First-principles data

Task: estimate the PET-OMAD-S (machine-learned potential) result for Al replacing Si in rutile-type silicon(IV) oxide (1 out of 8).
Answer: ΔE_sub 1.4 eV

Task: estimate the r2SCAN+rVV10 result for Ga replacing Zn in rhombohedral Al2Zn3S6 (R3) (1 out of 9).
Answer: total spin moment per cell 1 μB and maximum spin magnetic moment on a single atom 0.293 μB

Task: estimate the DFT (PBE) result for a (1 0 0) slab of orthorhombic AlAgCo4Ti2 (Cmmm) (9.1-Å-thick slab).
Answer: density of states within about 0.2 eV of the Fermi energy 0.667 states/eV per atom

Q: What does PBE+D3(BJ) give for a 2D sheet of tin(II) oxide?
A: The CBM depth below vacuum is 2.4 eV.